DFT results

At the DFT-r2SCAN level, orthorhombic Mg2WO5 (No. 63) shows a hole mass (along b) of 1.4 m_e, a hole mass (along c) of 1.6 m_e and a hole mass (along a) of 6.3 m_e.

According to DFT-r2SCAN, orthorhombic Mn6CoIr (No. 38) has a field gradient Vzz (Co) of 1.33 ×10²¹ V/m², a field gradient's asymmetry (Co) of 0.21, a quadrupole coupling size (Co) of 13.5 MHz and a highest NQR line (Co) of 2.88 MHz.

According to DFT-r2SCAN, monoclinic SrMgB2O5 (No. 14) has an electrons per atom (filled shells, B 2p) of 1.1, a band centre from the valence band top (filled shells, B 2p) of -4.24 eV, an electrons per atom (filled shells, O 2p) of 5.1 and a band centre from the valence band top (filled shells, O 2p) of -2.48 eV.

At the DFT-r2SCAN level, tetragonal Hf2Ni9Ga (No. 123) shows a net moment of 0.05 μB/atom.

At the r2SCAN+rVV10 level, triclinic C15H18N2O2 (No. 1) shows an electron density of states mass of 5.3 m_e, an effective density of conduction states at 300 K of 3.1e+20 per cm³, a distance to the next conduction band of 0.12 eV, a hole mass of 20 m_e, a hole density of states mass of 14 m_e and an effective density of valence states at 300 K of 1.4e+21 per cm³.

According to DFT-r2SCAN, tetragonal Hf2RhSi2 (No. 127) has a colour CIELAB (L*) of 75, a colour CIELAB (a*) of 3, a colour CIELAB (b*) of -1 and a colour CIELAB (C*) of 3.

At the r2SCAN shifted to the HSE06 gap level, SrBi2O6 (P-31m) shows a refractive index at 589 nm (across c) of 2.12 and a refractive index at 589 nm (along c) of 2.04.

According to DFT-r2SCAN, L12 Pt3Cu (Pm-3m) has a permittivity at 633 nm (ε1) of -18 and a permittivity at 633 nm (ε2) of 23.

According to DFT-r2SCAN, tetragonal La2Rh3ZnGe4 (No. 115) has an electrons per atom (filled shells, Zn 3d) of 9.9, a band centre from the Fermi level (filled shells, Zn 3d) of -7.52 eV, an electrons per atom (filled shells, Ge 4s) of 1.4, a band centre from the Fermi level (filled shells, Ge 4s) of -8.93 eV, an electrons per atom (filled shells, Ge 4p) of 2.9 and a band centre from the Fermi level (filled shells, Ge 4p) of -3.16 eV.

At the DFT-r2SCAN level, hexagonal CrCo7 (No. 187) shows a colour CIELAB (L*) of 87, a colour CIELAB (a*) of 0.00, a colour CIELAB (b*) of 0.00 and a colour CIELAB (C*) of 0.00.

According to DFT-r2SCAN, tetragonal VMnRuGa (No. 99) has a mean spins with what they induce (V) of 1.15 μB and a mean spins with what they induce (Mn) of 3.22 μB.

According to DFT-r2SCAN, tetragonal Ba2AuScO4 (No. 123) has a volume of 17.7 Å³/atom.

According to DFT-HSE06, triclinic C17H15ClO3S (No. 2) has a computed band gap of 4.22 eV.

According to DFT-r2SCAN, tetragonal Ni9Ge4B2 (No. 121) has a width of hyperbolic range of 0.00 eV and a mean interband ε2 from 800 to 2500 nm of 37.

At the DFT-r2SCAN level, Y7Rh2Pd2 (Imm2) shows an electrons per atom (filled shells, Y 4d) of 1.9, a band centre from the Fermi level (filled shells, Y 4d) of -1.92 eV, an electrons per atom (filled shells, Rh 4d) of 8.4, a band centre from the Fermi level (filled shells, Rh 4d) of -2.59 eV, an electrons per atom (filled shells, Pd 4d) of 9.3 and a band centre from the Fermi level (filled shells, Pd 4d) of -3.58 eV.

According to DFT-r2SCAN, tetragonal Ti2Bi (No. 139) has a shear modulus of 34.1 GPa, a Young's modulus of 88.8 GPa, a Poisson ratio of 0.30, a density of 7.83 g/cm³, a hydrostatic bulk modulus of 74.2 GPa and a universal anisotropy index of 0.48.

According to DFT-r2SCAN, Y4GaSn (C2/c) has a volume of 28.6 Å³/atom.

According to DFT-r2SCAN, orthorhombic Nb2Pd3Se8 (No. 55) has an electrons per atom (filled shells, Pd 4d) of 8.9, a band centre from the valence band top (filled shells, Pd 4d) of -3.01 eV, an electrons per atom (filled shells, Nb 4d) of 4.0, an electrons per atom (filled shells, Se 4p) of 4.3 and a band centre from the valence band top (filled shells, Se 4p) of -2.74 eV.

At the r2SCAN+rVV10 level, Rb3Y2PuTe6 (C2/m) shows a mean electron mass of 15.00 m_e.

According to DFT-r2SCAN, monoclinic Na2MnSe2S (No. 12) has a field gradient Vzz (S) of -8.35 ×10²¹ V/m², a field gradient's asymmetry (S) of 0.29, a quadrupole coupling size (S) of 14.0 MHz and a highest NQR line (S) of 7.10 MHz.

At the r2SCAN+rVV10 level, cubic CaSc2Se4 (No. 227) shows a distance to the next valence band of 0.00 eV.

At the DFT-r2SCAN level, Cs2Ba2NpO6 (C2/m) shows a nearest neighbours (Np–O) of 2.08 Å, a nearest neighbours (Ba–O) of 2.65 Å and a nearest neighbours (Cs–O) of 3.02 Å.

At the DFT-r2SCAN level, orthorhombic AuScSnS3 (No. 62) shows a bulk over shear modulus of 1.90, a longitudinal sound speed of 4.00 km/s, a transverse sound speed of 2.23 km/s, a mean sound speed of 2.48 km/s, a Debye temperature of 262 K and a minimum lattice thermal conductivity of 0.59 W/(m K).

At the DFT-r2SCAN level, NbVFe2Sb2 (Pm) shows a log moment slope with log volume of 12.2 and a hydrostatic bulk modulus of 123 GPa.